DFT results

Hf4SSe6Te [P3m1]; PBE+D3(BJ); volume per atom: 24 Å³ per atom
gamma-InSe [R3m], +2% uniaxial strain along [11-20]; PBE+D3(BJ); volume per atom: 30 Å³ per atom
Ag3Cu9Sn4 [Pm], +1.5% uniaxial strain along [001]; RPBE; volume per atom: 17 Å³ per atom
AuCuNiSn [Pmn21, orthorhombic], +0.5% uniaxial strain along [001]; DFT-PBE; volume per atom: 16 Å³ per atom
ZnMnTe2 [C2/m, monoclinic]; MACE-MPA-0 (machine-learned potential); volume per atom: 24 Å³ per atom
MoAg6 [Fm-3m, cubic], -1% uniaxial strain along [111]; EAM (force field); volume per atom: 19 Å³ per atom
TaWN2 [P3m1, trigonal]; optB88-vdW; volume per atom: 13 Å³ per atom
ordered Ge0.5Si2.5N4 [I-4, tetragonal]; DFT-PBEsol; volume per atom: 10 Å³ per atom
PtSeTe [P3m1], -1% uniaxial strain along [1-100]; r2SCAN+D3(BJ); volume per atom: 22 Å³ per atom
AuYH4 [Cmmm, orthorhombic], at 4.5 GPa; PBE+D3(BJ); volume per atom: 10 Å³ per atom
BaPd2CSe [P4mm, tetragonal], -1% biaxial strain in the (100) plane; DFT-PBEsol; volume per atom: 19 Å³ per atom
BaSbCl [Cc, monoclinic], +0.5% uniaxial strain along [010]; DFT-PBE; volume per atom: 38 Å³ per atom